Q: What does DFT (r2SCAN) give for Se$_5$O$_4$ (P2, no. 3) (element: Se)?
A: The mean screening shift of Se 3d5/2 is 0.64 eV.

Q: What does DFT (r2SCAN) give for Ti3H4Se8 (P-1) (element: Se)?
A: The mean screening shift of Se 3d5/2 is 0.51 eV.

Q: What does DFT (r2SCAN) give for YbIn$_2$Se$_4$ (Cccm, no. 66)?
A: The mean screening shift of Se 3d5/2 is 0.35 eV.

Task: estimate the DFT (r2SCAN) result for beta-Se$_2$Br$_2$.
Answer: mean screening shift of Se 3d5/2 0.85 eV